First-principles data

Within LDA, Ge2SeSnTe2(010) surface (Cm) (8.3 Å thick film) is found to have an ionisation energy of 4.72 eV.